compound & symmetry & system & theory & remark & result \\
\hline
beta-Si$_{3}$N$_{4}$ & - & Ir at an interstitial site, charge 0, spin 1/2, about C1 symmetry, nucleus: Si with 4 N at 1.74 to 1.82 Å and 1 Ir at 2.34 Å, 2.34 Å from the atom with the most spin & hybrid DFT (HSE06) & - & atomic spin population (Voronoi partitioning) -0.004 electrons; atomic s spin population ρ$_{s}$ (PAW sphere) -0.001 electrons; integrated p spin density inside the atomic PAW sphere -0.002 electrons \\
4H-SiC & - & Mg–Sc defect pair (Mg$_{Si}$–Sc$_{Si}$), 4H polytype, charge 0, spin 3/2, on the hexagonal site of Si and the quasi-cubic site of Si, about Cs symmetry, nucleus: Si with 4 C at 1.85 to 1.89 Å, 3.49 Å from the atom with the most spin, mean of 2 alike & DD-PBE0 on HSE06 geometries & the ground state is unsure & atomic spin population (Voronoi partitioning) 0.004 electrons \\
cubic C & Fd-3m, no. 227 & Al–Be defect pair (Al$_{C}$–Be$_{C}$), charge 0, spin 1/2, about Cs symmetry, nucleus: C with 4 C at 1.53 to 1.54 Å, 2.41 Å from the atom with the most spin, mean of 2 alike & r2SCAN on HSE06 geometries & - & atomic spin population (Voronoi partitioning) 0.033 electrons \\
monoclinic ZrO2 & P21/c & Ag on Zr's site, charge -2, spin 1/2, about C1 symmetry, nucleus: Ag with 4 O at 2.07 to 2.21 Å, part of the defect and with the most spin & PBEsol on HSE06 geometries & - & atomic spin population (Voronoi partitioning) 0.444 electrons \\
tetragonal ZrSiO$_{4}$ & I4$_{1}$/amd, no. 141 & P–vacancy defect pair (P$_{Si}$–Va$_{O}$), charge 0, spin 1/2, about Cs symmetry, nucleus: Si with 4 O at 1.63 Å, 3.62 Å from the atom with the most spin & r2SCAN on HSE06 geometries & - & atomic spin population (Voronoi partitioning) 0.006 electrons \\
diamond-cubic Ge & - & vacancy–H defect pair (Va$_{Ge}$–H$_{i}$), at the measured lattice, charge 0, spin 1/2, about Cs symmetry, nucleus: Ge with 4 Ge at 2.45 to 2.47 Å, 4.17 Å from the atom with the most spin, mean of 2 alike & PBEsol on HSE06 geometries & probably depends on the cell's size; sensitive to the k-mesh & atomic spin population (Voronoi partitioning) 0.033 electrons \\
ZB GaAs & - & Sn–H defect pair (Sn$_{Ga}$–H$_{i}$), charge +1, spin 1/2, about C3v symmetry, nucleus: Sn with 4 As at 2.60 to 2.95 Å, part of the defect and with the most spin & r2SCAN on HSE06 geometries & this charge is never the stable one & atomic spin population (Voronoi partitioning) 0.310 electrons \\
quartz (SiO$_{2}$) & P3$_{2}$21, no. 154 & substitutional Hg on the Si site, charge -1, spin 1/2, about C2 symmetry, nucleus: Si with 4 O at 1.58 to 1.64 Å, 3.38 Å from the atom with the most spin, mean of 2 alike & DD-PBE0 on HSE06 geometries & - & atomic spin population (Voronoi partitioning) 0.001 electrons \\
c-Si & - & Al–Se defect pair (Al$_{Si}$–Se$_{Si}$), charge 0, spin 1/2, about C3v symmetry, nucleus: Si with 4 Si at 2.35 to 2.36 Å, 5.83 Å from the atom with the most spin, mean of 3 alike & r2SCAN on HSE06 geometries & probably depends on the cell's size & atomic spin population (Voronoi partitioning) 0.005 electrons \\
hexagonal La$_{2}$O$_{3}$ & - & substitutional Ni on the La site, charge -1, spin 1, about C3v symmetry, nucleus: Ni with 4 O at 2.00 to 2.03 Å, part of the defect and with the most spin & PBEsol on HSE06 geometries & - & atomic spin population (Voronoi partitioning) 1.565 electrons \\
cubic Y2O3 & Ia-3 & Ca on Y's site next to Si on Y's site, charge -1, spin 1/2, on the Y site with 6 O at a mean 2.28 Å and the Y site with 6 O at a mean 2.28 Å, about C1 symmetry, nucleus: Si with 4 O at 1.66 to 1.70 Å, part of the defect, 3.75 Å from the atom with the most spin & r2SCAN on HSE06 geometries & this charge is never the stable one & atomic spin population (Voronoi partitioning) 0.005 electrons \\
monoclinic HfO$_{2}$ & - & Ba–vacancy defect pair (Ba$_{Hf}$–Va$_{O}$), charge -3, spin 1/2, on the O site with 3 Hf at a mean 2.08 Å, about C1 symmetry, nucleus: Hf with 7 O at 2.11 to 2.24 Å, 3.23 Å from the atom with the most spin & hybrid DFT (HSE06) & - & atomic spin population (Voronoi partitioning) 0.118 electrons; atomic s spin population ρ$_{s}$ (PAW sphere) 0.001 electrons; integrated p spin density inside the atomic PAW sphere 0.002 electrons; atomic d spin population ρ$_{d}$ (PAW sphere) 0.096 electrons \\
bixbyite In2O3 & Ia-3 & Ti on In's site next to interstitial O, charge +2, spin 1/2, on the In site with 6 O at a mean 2.19 Å, about C1 symmetry, nucleus: In with 6 O at 2.13 to 2.24 Å, 4.94 Å from the atom with the most spin & PBEsol on HSE06 geometries & - & atomic spin population (Voronoi partitioning) 0.001 electrons \\
α-Al2O3 & R-3c & Nb on Al's site, charge 0, spin 1, about C3 symmetry, nucleus: Al with 6 O at 1.84 to 1.98 Å, 3.57 Å from the atom with the most spin, mean of 3 alike & hybrid DFT (HSE06) & - & atomic spin population (Voronoi partitioning) 0.003 electrons; atomic s spin population ρ$_{s}$ (PAW sphere) 0.002 electrons; integrated p spin density inside the atomic PAW sphere 0.002 electrons; atomic d spin population ρ$_{d}$ (PAW sphere) 0.001 electrons \\
zinc-blende InP & F-43m & Na on In's site, charge -1, spin 1/2, about C3v symmetry, nucleus: In with 4 P at 2.55 to 2.57 Å, 2.56 Å from the atom with the most spin, mean of 3 alike & hybrid DFT (HSE06) & - & atomic spin population (Voronoi partitioning) -0.005 electrons; atomic s spin population ρ$_{s}$ (PAW sphere) -0.005 electrons; integrated p spin density inside the atomic PAW sphere -0.012 electrons; atomic d spin population ρ$_{d}$ (PAW sphere) 0.009 electrons \\
wurtzite AlN & P63mc & Li on Al's site next to Ti on Al's site, charge 0, spin 1/2, about Cs symmetry, nucleus: Ti with 4 N at 1.84 to 1.93 Å, part of the defect, 4.97 Å from the atom with the most spin & DD-PBE0 on HSE06 geometries & - & atomic spin population (Voronoi partitioning) 0.002 electrons \\